Relaxed structures from a DFT study of the recoil ejection of AlF2 from the surface of a rearranged form of amorphous Al2O3 with OH, then modified (added HF: 1.8 per nm²)

They can include metastable forms, forms that only their symmetry keeps from distorting, and reference structures, such as a clean host or a free molecule. Many lattices were held, and may come from another functional. Learned potentials proposed many of the starting structures, and made any amorphous part.

A slab (36 Al, 2 F, 16 H and 61 O atoms), relaxed in r2SCAN with the first 52 atoms held:
115
Lattice="10.3634 0 0 -0.0736 10.699 0 0 0 25.8" pbc="T T F"
H 0.559 4.656 2
H 9.607 0.713 2.199
H 5.632 10.403 2.731
O 0.467 5.129 2.829
O 9.748 10.666 2.761
H 9.216 6.821 3.071
O 5.081 10.394 3.52
H 5.85 3.325 3.611
H 1.074 0.032 3.696
O 8.667 6.339 3.703
O 9.895 2.857 3.856
O 7.309 9.059 3.923
O 7.394 1.112 4.008
O 5.21 2.731 4.013
O 2.407 3.369 4.13
Al 9.449 4.684 4.081
Al 1.776 5.05 4.104
O 2.843 6.349 4.106
Al 8.641 10.293 4.097
O 1.708 0.529 4.281
Al 1.059 2.227 4.485
Al 5.694 1.061 4.626
O 7.882 4.029 4.639
O 9.609 8.793 4.656
Al 5.698 9.097 4.78
Al 8.473 2.212 4.85
Al 8.071 7.672 4.858
O 3.776 9.044 5.201
Al 3.864 3.176 5.336
O 0.419 4.942 5.326
O 9.387 0.712 5.424
Al 3.141 7.388 5.432
O 4.031 1.361 5.509
O 6.329 7.542 5.528
Al 2.936 10.63 5.5
O 5.972 10.427 5.972
Al 6.879 4.149 6.114
O 0.801 2.328 6.245
O 5.134 4.168 6.174
Al 10.305 8.272 6.16
O 1.593 7.613 6.329
O 9.011 7.104 6.36
O 7.605 2.534 6.503
O 2.728 4.054 6.619
Al 0.226 0.58 6.739
O 4.096 6.629 6.674
Al 0.954 4.024 6.782
O 1.936 10.629 6.955
O 7.274 5.504 7.122
Al 5.875 6.843 7.183
O 9.971 9.604 7.252
Al 4.009 4.947 7.604
Al 6.015 10.042 7.667
Al 8.947 5.972 7.765
O 10.008 4.478 7.885
Al 8.027 1.777 8.049
Al 1.744 7.237 8.068
O 6.204 8.34 8.225
O 7.611 0.019 8.274
O 9.807 1.333 8.254
H 5.186 2.925 8.395
O 4.248 3.196 8.408
O 2.447 5.713 8.531
O 0.037 7.086 8.529
Al 2.707 10.329 8.513
O 4.517 10.479 8.568
O 5.206 5.776 8.664
Al 9.105 9.941 8.776
O 2.351 8.637 8.994
O 6.958 2.559 9.13
O 2.315 1.088 9.365
O 1.469 3.355 9.541
Al 10.208 4.3 9.681
O 8.669 5.609 9.677
O 8.554 8.494 9.729
Al 0.603 1.646 9.833
Al 3.228 2.693 9.781
Al 6.795 8.362 9.935
O 10.122 10.633 10.124
Al 2.301 5.322 10.254
Al 9.843 7.092 10.264
Al 4.729 0.033 10.36
Al 4.937 5.663 10.4
O 9.64 2.803 10.522
Al 6.185 2.742 10.642
O 4.685 1.769 10.659
O 3.621 4.266 10.68
O 0.616 5.584 10.692
O 6.228 9.923 10.742
O 3.393 6.724 10.838
O 6.318 6.929 10.844
Al 2.63 8.333 10.818
H 0.023 10.001 10.813
O 6.213 4.463 11.056
Al 7.588 5.636 11.143
O 0.795 8.225 11.141
O 3.361 9.882 11.085
H 2.039 0.737 11.738
O 1.428 1.497 11.666
O 7.262 1.811 11.828
O 8.834 6.899 11.864
Al 8.786 2.696 12.034
H 0.658 8.064 12.087
Al 6.995 0.072 12.167
H 8.516 7.728 12.248
O 8.436 4.435 12.361
H 0.815 1.591 12.452
F 8.342 9.992 12.626
H 9.167 4.926 12.766
O 2.804 8.231 12.972
H 3.332 7.433 13.119
H 3.402 8.993 13.081
O 9.81 2.009 13.256
F 5.726 10.626 13.327
H 9.51 1.316 13.85
